compound & symmetry & functional & conduction-band effective mass at 12° from the c axis [m_e] & me* at 12° from the (100) plane normal [m_e] & me*[010] [m_e] \\
\hline
BaGaF5 & C2/c & r2SCAN & 0.55 & 0.57 & 0.63 \\